Simulation summary

C6H6N4O2 (P-1), -2% (100) biaxial strain by rVV10 (remark: doubtful) → hole mass (harmonic mean over directions) 4.050 m_e
Ti3MoC4 (I4/mmm) by PET-OMAD-S (machine-learned potential) → lowest optical phonon at the zone centre (negative if imaginary) 219.2 cm⁻¹
V2Ni3Pd3 (Fmmm), keeping the V2Pd3Au3 lattice by DFT-r2SCAN (remark: doubtful) → bulk modulus 46 GPa
TaMoIr2Co4 (Amm2) by DFT-r2SCAN → bulk modulus 261 GPa